DFT results

We ran r2SCAN+U on tetragonal Sr3Mn2O5Cl2 (I4/mmm) and found that its reflectance at a wavelength of 450 nm is 11 %, its reflectance at a wavelength of 550 nm is 9 %, its reflectance at a wavelength of 633 nm is 21 % and its reflectance at a wavelength of 650 nm is 22 %.